Crystal	Space group	Theory	Result	lab value
C14H18ClN3O4	P-1	r2SCAN+rVV10 shifted to the HSE06 gap	n (λ = 589 nm, E at 30° to a) 1.57; RI at 589 nm (vibration direction 38° from b) 1.91; n at 589 nm along the indicatrix axis 52° from the crystallographic c axis 2.29	-
Ag7IrF12	P-1	DFT-r2SCAN	average volume per atom 14 Å³ per atom	-
CdS	P63mc	r2SCAN+rVV10 shifted to the HSE06 gap	long-wavelength index of refraction 2.29; ε_∞ 5.25; index of refraction at 589 nm 2.51; birefringence Δn at long wavelengths 0.002; birefringence at 589 nm 0.003; absorption threshold for vertical transitions at α = 1 μm⁻¹ 2.19 eV	CdS (hexagonal, P63mc): size of the birefringence = 0.023 (at 589 nm); CdS (wurtzite, P63mc): refractive index = 2.529, electronic permittivity = 5.4
Zr6MnCl15	Im-3m	r2SCAN+rVV10	net magnetization 0.1 Bohr magnetons per atom	-
RhCoBi2O6	P2_1/c	r2SCAN+U	mean atoms-in-molecules (AIM) charge on Bi 1.99 e; mean atoms-in-molecules (AIM) charge on Co 1.42 e; mean atoms-in-molecules (AIM) charge on Rh 1.50 e; mean atoms-in-molecules (AIM) charge on O -1.15 e	-
Ru6Nb5Ta	Immm	DFT-r2SCAN	electron occupation of the 5d subshell per tantalum atom 3.7; centroid of the occupied Ta 5d PDOS (E_F = 0) -3.46 eV; electron occupation of the 4d subshell per niobium atom 4.1; centroid of the occupied Nb 4d PDOS (E_F = 0) -2.72 eV; electron occupation of the 4d subshell per ruthenium atom 7.3; centroid of the occupied Ru 4d PDOS (E_F = 0) -2.87 eV	-
PdCoMg4La2	Amm2	DFT-r2SCAN	Curie temperature T_C 197 K; mean-field ordering temperature 277 K; Curie–Weiss θ 277 K; total magnon bandwidth W_mag 178 meV	-
La4O3N2	C2/m	DFT-r2SCAN	electron occupation of the 5d subshell per lanthanum atom 1.4; barycentre of the filled part of the La 5d band referenced to the valence band edge E_v -1.94 eV; electron occupation of the 4f subshell per lanthanum atom 0.2; barycentre of the filled part of the La 4f band referenced to the valence band edge E_v -1.21 eV; electron occupation of the 2p subshell per oxygen atom 4.8; barycentre of the filled part of the O 2p band referenced to the valence band edge E_v -2.52 eV	-
MnTi6P2	P-62m	DFT-r2SCAN	local magnetic moment on Mn 1.88 μB	-
CrMgAgCl6	P-31c	r2SCAN+U	energy above the hull (EAH) 9 meV/atom; density 3.28 g cm⁻³	-
Sc3MnTl3S8	R-3m	DFT-r2SCAN	net magnetization 0.0 Bohr magnetons per atom	-
Al2PtBr8	C2/m	r2SCAN+rVV10	shortest Al–Br distance 2.25 angstrom; shortest Pt–Br distance 2.45 angstrom	-